{"compound": "BaMg10Al2", "space_group": "Fmmm", "method": "r2SCAN", "B_0 [GPa]": 39}
{"compound": "ordered In0.25Ga0.75N", "space_group": "Cm", "method": "derived from HSE06, and from the study of doping limits (r2SCAN, against HSE06's band edges)", "Fermi energy range ΔE_F between the two doping limits [eV]": 3.21}
{"compound": "BaAg2O2", "space_group": "I41/amd", "method": "an optimally tuned hybrid with spin-orbit coupling", "calculated electronic band gap [eV]": 3.18}
{"compound": "CaTi2O5", "space_group": "Pmmn", "system": "K on the Ca site (KCa)", "method": "r2SCAN, against HSE06's band edges", "E_A − E_V [eV]": 1.09, "deepest defect level measured from the nearest band edge [eV]": 1.09}
{"compound": "Rb4ZrTe4", "space_group": "P42/nmc", "method": "the study of doping limits (r2SCAN+rVV10, against HSE06's band edges)", "depth of the n-type pinning level below the bottom of the conduction band [eV]": 0.051}
{"compound": "ZnSnSbP", "space_group": "Cc", "method": "HSE06", "calculated minimum direct band gap [eV]": 0.93}
{"compound": "Cu8Ga7VO16", "space_group": "C2/m", "method": "r2SCANh", "remark": "the magnetic order is undecided", "largest site-resolved magnetic moment [μ_B]": 1.56, "saturation magnetisation μ_0M_s [T]": 0.07, "energy advantage of parallel spin alignment over the best alternative arrangement [meV per magnetic atom]": 0.0}
{"compound": "CaPbSnO3", "space_group": "Pnma", "system": "(011) face", "method": "r2SCAN", "γ_surf [J m⁻²]": 0.42}
{"compound": "Mn3V2O8", "space_group": "Cmce", "method": "r2SCAN+U", "surface V_O formation energy [eV]": 3.56}
{"compound": "Al4Bi3As", "space_group": "I-42m", "method": "r2SCAN+rVV10", "calculated electronic band gap [eV]": 0.59}
{"compound": "Y2Co2Si2C", "space_group": "C2/m", "system": "(001) face", "method": "r2SCAN", "γ_surf [J m⁻²]": 1.35}
{"compound": "Sr32TaV7N32", "space_group": "P1", "method": "r2SCAN", "net magnetization [μB per atom]": 0.00}